According to BEEF-vdW, KAuF6 [R-3] (remark: without LO-TO splitting) has a highest zone-center phonon of 572 cm-1.

At the HSE06 hybrid DFT level, Rb2CaI3Cl [Immm] shows a theoretical band gap of 4.9 eV.